Computed values

With the study of a defect (r2SCAN, against HSE06's band edges, with one trapped carrier's self-interaction removed), we obtain for B on C's site in ZnH2C4O4 (C2/c) a defect formation energy (DFE) with E_F at the center of the band gap, under defect-favoring growth conditions of 2.23 eV.